First-principles data

formula  space group  method  electrical resistivity at 300 K [micro-ohm cm]  experiment
Lu2IrPd  Fm-3m  GGA-PBEsol  5.9  -
Th2NiC2  I4/mmm  GGA-PBEsol  27.5  -
Heusler LuPd2In  -  r²SCAN  15.2  -
V2CAs  P63/mmc  GGA-PBEsol  27.6  resistivity 130 μΩ cm (300 K)
LuPtSn  F-43m  r²SCAN  32.5  -
YbZnAlH  P4/nmm  GGA-PBEsol  12.8  -
NiCuZn  I4mm  r²SCAN  3.8  -
YCu2Si2  I4/mmm  r²SCAN  9.7  -
NbPdAu  Imm2  GGA-PBEsol  18.6  -
FeSi  Pm-3m  r²SCAN  12.4  -
BaAuSn3  I4mm  r²SCAN  20.2  -
AcGa2  P6/mmm  r²SCAN  53.4  -